DFT results

| Compound | Space group | Functional | Result |
|---|---|---|---|
| orthorhombic ZrIBr₂ | Ama2, #40 | r2SCAN+rVV10 | formation energy -1.42 eV/atom |
| orthorhombic Ni₂PdPt | Cmmm, #65 | DFT-r2SCAN | states at the Fermi level per eV per atom of its element (Ni 3d) 1.05; states at the Fermi level per eV per atom of its element (Pd 4d) 0.65; states at the Fermi level per eV per atom of its element (Pt 5d) 0.47 |
| triclinic Li₄CrW₃O₁₂ | P1, #1 | r2SCAN+U | hole mass (along a) 1.9 m_e; hole mass (along b) 8.5 m_e; hole mass (normal to the ab plane) 49 m_e |
| tetragonal AgGa₅ | P4/mmm, #123 | DFT-r2SCAN | plasma frequency 10.11 eV; rms Fermi velocity 13.9 ×10⁵ m/s; resistivity times mean free path 7.05 ×10⁻¹⁶ Ω m²; lowest plasma frequency 8.25 eV; highest plasma frequency 10.92 eV; resistivity times mean free path along best axis 6.11 ×10⁻¹⁶ Ω m² |
| L21 DyAu₂In | - | DFT-r2SCAN | mean Bader basin volume (Dy) 15.5 Å³; mean Bader basin volume (Au) 24.4 Å³; mean Bader basin volume (In) 19.0 Å³ |
| monoclinic GeAsP | P2₁, #4 | r2SCAN+rVV10 | mean Bader charge (Ge) 0.54 e; mean Bader charge (As) -0.12 e; mean Bader charge (P) -0.42 e |
| AuICl6 | P-1 | r2SCAN+rVV10 | calculated least direct gap with spin-orbit coupling 1.11 eV |
| KTeO2Br | P21/m | DFT-r2SCAN | volume 23.2 Å³/atom |